DFT results

KMgSb (P4/nmm, No. 129) was studied in r²SCAN, where its directionally averaged lattice thermal conductivity κL at room temperature equals 3.798 W/(m·K), its κ_lat ⊥ c at room temperature equals 4.913 W/(m·K), its κph ∥ c at room temperature equals 1.568 W/(m·K) and its lattice thermal conductivity (κxx + κyy + κzz)/3 at room temperature with one isotope per element equals 3.866 W/(m·K).

wurtzite BeS (+2% (0001) biaxial strain) was studied in PET-MAD-S 1.6 (machine-learned potential), where its directionally averaged lattice thermal conductivity κL at room temperature equals 92.49 W/(m·K), its κ_lat ⊥ c at room temperature equals 93.19 W/(m·K), its κph ∥ c at room temperature equals 91.10 W/(m·K) and its lattice thermal conductivity (κxx + κyy + κzz)/3 at room temperature with one isotope per element equals 97.89 W/(m·K).